Calculated properties

Task: estimate the r²SCAN result for an O atom (bonded to 3 In and 1 Zn; 2.80 Å from the defect) at an O vacancy (charge +2; the missing O was bonded to 3 In and 1 Ga; nearest metals In at 2.2 Å, Ga at 2.4 Å, In at 2.4 Å, In at 2.6 Å and Ga at 3.4 Å) in InGaZnO<sub>4</sub> in the amorphous phase (remark: not checked against measurements; a learned potential made the glass; without the cell's charged background, about 0.2 eV higher per unit of positive charge; with the core hole its sign may differ).
Answer: O 1s binding energy shift without final-state effects, relative to the O average in the defect-free film -0.02 eV and change in the atom's initial-state O 1s binding energy on introducing the defect 0.49 eV

Task: estimate the r2SCAN on r2SCAN+rVV10 geometries result for the (10-10)-oriented 180° domain wall in Al<sub>0.333</sub>Sc<sub>0.333</sub>Ga<sub>0.333</sub>N with the wurtzite structure (the zigzag inversion boundary IDB*, one random arrangement of 216 sites) (remark: not checked against measurements).
Answer: areal energy density of the domain wall 197 mJ/m² and average domain wall migration barrier per unit area for a one-step advance of a flat wall 357 mJ/m²

Q: What does r2SCAN on r2SCAN+rVV10 geometries give for a C atom (in C9H17N2Zr; bonded to H, 2 C and Zr; one of 5 alike) of reacted ZrCp(NMe2)3 (split into C9H17N2Zr (on Mo and O) and C2H6N (on Mo)) on (110) surface of molybdenum with a 2×1 superstructure of oxygen in threefold hollows at half-monolayer coverage (coverage 0.89 per nm²) (remark: other products may be lower)?
A: The Bader charge on C in the ground state is -0.22 e, the Bader charge of C with the core hole (hole charge included) is -1.30 e, the adsorbate's uptake of Bader electrons in response to core ionisation (overstates the charge transfer) is 0.65 and the initial-state ΔBE(C 1s) range across like atoms (max − min) is 0.11 eV.

Q: What does scalar-relativistic Hartree-Fock give for an isolated Si⁰–Xe⁰ atom pair (lowest electronic state found, relative to the separate atoms) (remark: not checked against measurements)?
A: The pair potential V(r) at r = 0.25 Å is 7999.7 eV, the pair potential V(r) at r = 0.3 Å is 5345.5 eV, the pair potential V(r) at r = 0.35 Å is 3682.3 eV, the pair potential V(r) at r = 0.4 Å is 2596.0 eV, the pair potential V(r) at r = 0.45 Å is 1886.1 eV and the pair potential V(r) at r = 0.5 Å is 1413.0 eV.

Q: What does B3LYP-D4/C-PCM give for the first intermediate in the aqueous cleavage of the B-O bond of B(OH)2-OPO(OH)2 (a cluster model of borophosphosilicate glass) by acid hydrolysis with H3O⁺ (3 further explicit waters, etchant at 1 mol/L, associative path; at this point: adduct)?
A: The r(B–O_leaving) is 1.491 Å.

Task: estimate the scalar-relativistic r2SCAN result for an isolated In⁰–Ta⁰ atom pair (lowest electronic state found, the interaction energy over the bare nuclei's repulsion) (remark: not checked against measurements).
Answer: screening function φ(0.9 Å) 0.00745 and screening function φ(1 Å) 0.00519

Q: What does r2SCAN+rVV10 give for antipolar orthorhombic (Pbca) Hf0.5Zr0.5O2 with Ge on 6.25% of the cation sites (stress-free, one quasi-random Hf15Zr15Ge2O64 cell)?
A: The effective CN of Ge is 5.7, the mean Ge bond length is 1.946 Å, the effective CN of Hf is 6.8, the mean Hf bond length is 2.132 Å, the effective CN of Zr is 6.8 and the mean Zr bond length is 2.145 Å.

Task: estimate the HSE06 on r2SCAN geometries result for an O atom (bonded to 1 In and 3 Zn at 1.92 to 2.22 Å) in amorphous InGaZnO_x (In/Ga/Zn molar ratio 3/1/1) (defect-free, quenched sample 2) (remark: such values missed their lab check; a learned potential made the glass).
Answer: ¹⁷O quadrupole coupling constant (C_Q) 1.45 MHz